DFT results

At the DFT-PBEsol level, the band of the scissor of CH2 bonded to C and Zn (one mode per cell) at the reacting site after the step Hf-O-H* + ZnEt2 → Hf-O-ZnEt* + C2H6 (earlier: HfCl4 binds at O-H and loses Cl as HCl, then H2O replaces the grafted group's Cl with OH, releasing HCl (three times)) on α-cristobalite SiO2(101) with 4.9 single silanols per nm² (1.6 nm² cell) (remark: not checked against measurements; another conformer than in r2SCAN+rVV10; the product may have lower forms; rough, from few k-points) shows an infrared intensity (per cell, summed over both in-plane directions) of 0.1 km/mol.